Calculated properties

Formula & Symmetry & Case & Theory & Result \\
\hline
nickel monoaluminide & No. 221 & titanium–oxygen pair, where titanium replaces aluminum and oxygen is displaced from the center of a vacant nickel site,, structure type: CsCl, supercell: 108 sites, pair distance: 4.50 Å, site-to-site distance: 4.75 Å, shared host neighbors: none, O coordination: 4 Al + 1 Ni & DFT (r2SCAN) & change in relaxation volume upon pair formation 0.1 Å^3; max. displacement of a matrix atom 0.29 angstrom; Ti Bader charge 1.38 e; d$_{min}$(Ti-Ni) 2.45 angstrom; Ti off-site displacement 0.02 angstrom; O Bader charge -1.72 e \\
ruthenium & No. 194 & interstitial H paired with interstitial N, 96-site cell, pair separation 5.06 Å, no common host neighbours, H with 6 and N with 6 Ru neighbours & DFT (r2SCAN) & change in relaxation volume upon pair formation 0.0 Å^3; max. displacement of a matrix atom 0.12 angstrom; H Bader charge -0.20 e; d$_{min}$(H-Ru) 1.92 angstrom; N Bader charge -1.09 e; d$_{min}$(N-Ru) 2.01 angstrom \\